1. beta-Ga2O3 (C2/m), Li on Ga's site next to Sn on Ga's site, charge 0, spin 1/2, on the Ga site with 6 O at a mean 2.00 Å and the Ga site with 6 O at a mean 2.00 Å, about C1 symmetry, nucleus: Sn with 6 O at 1.96 to 2.14 Å, part of the defect, 4.79 Å from the atom with the most spin: HSE06 (remark: the isotropic part lacks core polarization) isotropic ¹¹⁹Sn hyperfine coupling a 1.86 MHz, axial ¹¹⁹Sn hyperfine coupling b (A∥ = a + 2b) -0.24 MHz
2. rutile SnO2 (P4_2/mnm), Ga_Sn–Ta_Sn complex, charge +1, spin 1/2, about Cs symmetry, nucleus: Sn with 6 O at 2.03 to 2.21 Å, 2.21 Å from the atom with the most spin: PBEsol on HSE06 geometries (remark: the isotropic part lacks core polarization) isotropic ¹¹⁹Sn hyperfine coupling a 135 MHz, axial ¹¹⁹Sn hyperfine coupling b (A∥ = a + 2b) 3.81 MHz